Simulation summary

compound	symmetry	case	functional	remark	binding-energy shift of the Zr 3d photoemission peak from its position in the defect-free material [eV]
monoclinic O2Zr	P21/c	Zn replacing Zr (Zn_Zr), charge -2, atom: Zr with 7 O at 1.98 to 2.31 Å, 3.8 Å from the defect	PBEsol ΔSCF on r²SCAN geometries	such values missed their lab check, which had only other elements	-0.49
ordered Hf0.5Zr0.5O2	Pc	O self-interstitial complexed with the O self-interstitial (O_i–O_i), polar orthorhombic phase, Hf and Zr in alternate (001) planes, charge 0, on the O site with 2 Zr at 2.04 to 2.16 Å and 1 Hf at 2.13 Å, atom: Zr with 8 O at 2.03 to 2.31 Å, 2.1 Å from the defect	PBEsol ΔSCF on r²SCAN geometries	such values missed their lab check, which had only other elements	-0.14